Simulation summary

## ZnWO$_4$ (P2/c), molybdenum substituting for tungsten (Mo$_{W}$), 1 out of 4
r2SCAN results
calculated largest E$_g$ near the Fermi energy: 2.957 eV
calculated highest occupied to lowest unoccupied eigenvalue gap: 2.957 eV

## ThPbI$_5$Br (Cc)
r2SCANh results
calculated largest E$_g$ near the Fermi energy: 3.342 eV
calculated highest occupied to lowest unoccupied eigenvalue gap: 3.342 eV